Computed values

According to r2SCAN+rVV10, monoclinic (P21/c) Hf0.5Zr0.5O2 with Al on 6.25% of the cation sites, compensating vacancies on 1.56% of the O sites and uncompensated vacancies on 3.12% of the O sites (stress-free, one quasi-random Hf15Zr15Al2O61 cell) has an effective coordination of Al atoms of 5.2, an average bond length of Al of 1.927 Å, an effective coordination of Hf atoms of 6.5, an average bond length of Hf of 2.122 Å, an effective coordination of Zr atoms of 6.2 and an average bond length of Zr of 2.127 Å.